Simulation summary

tetragonal Ni₂AuZn₃ (P4/mmm, #123); rSCAN (remark: doubtful: it includes the strain energy of another functional's geometry); formation enthalpy -0.2 eV per atom
tetragonal MgTaCu₂ (P4/mmm, #123); LDA; formation enthalpy 0.0 eV per atom
hexagonal ZrNbGaC (P6̄m2, #187); r2SCAN-L; formation enthalpy -0.7 eV per atom
tetragonal Hf₃SiO₈ (I4̄2m, #121); MS0; formation enthalpy -3.5 eV per atom
trigonal Ir₃P₃I₅Cl (P31m, #157); rVV10; formation enthalpy -0.5 eV per atom
orthorhombic SrSnS₂ (Pmc2₁, #26); HSE (remark: doubtful: it includes the strain energy of another functional's geometry); formation enthalpy -1.4 eV per atom
monoclinic CdZn₅STe₃Se₂ (Cm, #8); rev-vdW-DF2; formation enthalpy -0.6 eV per atom
orthorhombic Zr₂AlSiGe (Imm2, #44); HSE; formation enthalpy -0.8 eV per atom
Y3ZnIn2Al3 (P-62m); SevenNet-l3i5 (machine-learned potential); formation enthalpy -0.5 eV per atom
MgRh3B (Amm2); rev-vdW-DF2 (remark: doubtful: it includes the strain energy of another functional's geometry); formation enthalpy -0.3 eV per atom
tetragonal BaRhAl₆ (P4/mmm, #123); HSE (remark: doubtful: it includes the strain energy of another functional's geometry); formation enthalpy -0.5 eV per atom
tetragonal Sc₂ZrIn (P4/mmm, #123); revTPSS (remark: doubtful: it includes the strain energy of another functional's geometry); formation enthalpy -0.3 eV per atom